{"formula": "amorphous InGaZnO4 (cooled at 270 K/ps)", "case": "O atom (bonded to 2 In and 1 Zn at 1.99 to 2.10 Å), defect-free, quenched sample 6", "xc": "r2SCAN with semicore states", "remark": "such values missed their lab check; a learned potential made the glass", "¹⁷O QCC (C_Q) [MHz]": 3.60}
{"formula": "amorphous In-Ga-Zn oxide (In:Ga:Zn = 2:2:1)", "case": "O atom (bonded to 3 In and 1 Ga; 3.76 Å from the defect) at interstitial H (charge -1; as a hydroxyl; nearest metals Ga at 2.6 Å, In at 2.6 Å, Ga at 2.6 Å, In at 2.7 Å and Ga at 3.1 Å)", "xc": "r²SCAN", "remark": "such values missed their lab check; a learned potential made the glass; it may ionize in a larger cell; metals trap two of the electrons, and in HSE06 such forms are almost never as stable as charge +1", "¹⁷O QCC (C_Q) [MHz]": 3.62, "quadrupole asymmetry parameter η": 0.27}
{"formula": "amorphous gallium zinc oxide with an atomic Ga:Zn ratio of 1:1", "case": "O atom (bonded to 1 Ga and 3 Zn; 2.75 Å from the defect) at an O vacancy holding one H (charge -1; as H on metal; the missing O was bonded to 1 Ga and 3 Zn; nearest metals Ga at 1.5 Å, Zn at 1.7 Å, Zn at 1.8 Å, Zn at 2.0 Å and Ga at 3.3 Å)", "xc": "LAK on r2SCAN geometries", "remark": "such values missed their lab check; a learned potential made the glass; metals trap two of the electrons, and in HSE06 such forms are almost never as stable as charge +1", "¹⁷O QCC (C_Q) [MHz]": 2.07}
{"formula": "a-In–Ga–Zn–O with cation ratio In:Ga:Zn = 3:1:1", "case": "O atom (bonded to 2 In and 1 Ga; 3.35 Å from the defect) at an O vacancy (charge +2; the missing O was bonded to 3 In; nearest metals In at 2.1 Å, In at 2.2 Å, In at 2.3 Å, In at 3.2 Å and In at 3.3 Å)", "xc": "r²SCAN", "remark": "such values missed their lab check; a learned potential made the glass; the sign means little, as η is near 1", "¹⁷O QCC (C_Q) [MHz]": 2.48, "quadrupole asymmetry parameter η": 0.96}
{"formula": "a-In–Ga–Zn–O with cation ratio In:Ga:Zn = 4:2:3", "case": "O atom (bonded to 1 In, 1 Ga and 2 Zn; 2.94 Å from the defect) at an O vacancy holding one H (charge +1; as H on metal; the missing O was bonded to 1 In, 1 Ga and 1 Zn; nearest metals Ga at 1.8 Å, In at 2.1 Å, Zn at 2.4 Å, In at 3.2 Å and Zn at 3.3 Å)", "xc": "HSE06 on r2SCAN geometries", "remark": "such values missed their lab check; a learned potential made the glass; the sign means little, as η is near 1", "¹⁷O QCC (C_Q) [MHz]": 2.70}
{"formula": "amorphous In-Ga-Zn oxide (In:Ga:Zn = 1:1:2)", "case": "O atom (bonded to 1 In, 1 Ga and 2 Zn; 2.89 Å from the defect) at an O vacancy holding one H (charge -1; as H on metal; the missing O was bonded to 1 In, 1 Ga and 2 Zn; nearest metals Zn at 2.1 Å, In at 2.3 Å, Zn at 2.3 Å, Ga at 2.5 Å and Ga at 3.4 Å)", "xc": "r²SCAN", "remark": "such values missed their lab check; a learned potential made the glass; metals trap two of the electrons, and in HSE06 such forms are almost never as stable as charge +1; includes a lasting rearrangement of the glass", "¹⁷O QCC (C_Q) [MHz]": 3.91, "quadrupole asymmetry parameter η": 0.33}
{"formula": "amorphous indium zinc oxide with an atomic In:Zn ratio of 1:1", "case": "O atom (bonded to 2 In and 2 Zn; 3.31 Å from the defect) at an O vacancy (charge +2; the missing O was bonded to 1 In and 3 Zn; nearest metals Zn at 1.9 Å, In at 2.1 Å, Zn at 2.2 Å, Zn at 3.1 Å and Zn at 3.2 Å)", "xc": "LAK on r2SCAN geometries", "remark": "such values missed their lab check; a learned potential made the glass", "¹⁷O QCC (C_Q) [MHz]": 3.33}
{"formula": "amorphous indium gallium oxide with an atomic In:Ga ratio of 1:2", "case": "O atom (bonded to 1 In and 2 Ga at 1.80 to 2.31 Å), quenched structure 2, no defects", "xc": "LAK on r2SCAN geometries", "remark": "such values missed their lab check; a learned potential made the glass; the sign means little, as η is near 1", "¹⁷O QCC (C_Q) [MHz]": 5.31}
{"formula": "a-In–Ga–Zn–O with cation ratio In:Ga:Zn = 1:2:1", "case": "O atom (of a hydroxyl; neighbours Ga at 1.95 Å (which has 3 O), In at 2.14 Å (6 O); H at 1.008 Å; 1.01 Å from the defect) at interstitial H (charge -1; as a hydroxyl; nearest metals Ga at 2.4 Å, In at 2.5 Å, Ga at 2.8 Å, Ga at 2.9 Å and In at 3.0 Å)", "xc": "r²SCAN", "remark": "such values missed their lab check; a learned potential made the glass; it may ionize in a larger cell; metals trap two of the electrons, and in HSE06 such forms are almost never as stable as charge +1; includes a lasting rearrangement of the glass", "¹⁷O QCC (C_Q) [MHz]": 3.66, "quadrupole asymmetry parameter η": 0.60}
{"formula": "amorphous In-Ga-Zn oxide (In:Ga:Zn = 1:3:2)", "case": "O atom (bonded to 2 Ga and 1 Zn; 3.10 Å from the defect) at an O vacancy (charge +2; the missing O was bonded to 2 Ga and 1 Zn; nearest metals Ga at 2.3 Å, Zn at 2.7 Å, Ga at 3.2 Å, Ga at 3.4 Å and Zn at 3.5 Å)", "xc": "LAK on r2SCAN geometries", "remark": "such values missed their lab check; a learned potential made the glass", "¹⁷O QCC (C_Q) [MHz]": -4.12}
{"formula": "a-In–Ga–Zn–O with cation ratio In:Ga:Zn = 1:1:4", "case": "O atom (bonded to 1 In and 3 Zn; 3.16 Å from the defect) at an O vacancy holding one H (charge +1; as H on metal; the missing O was bonded to 4 Zn; nearest metals Zn at 2.0 Å, Zn at 2.0 Å, Zn at 2.0 Å, Zn at 3.0 Å and Zn at 3.4 Å)", "xc": "LAK on r2SCAN geometries", "remark": "such values missed their lab check; a learned potential made the glass", "¹⁷O QCC (C_Q) [MHz]": 1.76}
{"formula": "a-In–Ga–Zn–O with cation ratio In:Ga:Zn = 5:1:3", "case": "O atom (bonded to 2 In, 1 Ga and 1 Zn; 2.76 Å from the defect) at an O vacancy holding two H (charge 0; as two H on metals; the missing O was bonded to 3 In and 1 Ga; nearest metals Ga at 1.9 Å, In at 2.3 Å, In at 2.3 Å, In at 2.4 Å and In at 3.5 Å)", "xc": "HSE06 on r2SCAN geometries", "remark": "such values missed their lab check; a learned potential made the glass", "¹⁷O QCC (C_Q) [MHz]": 2.11}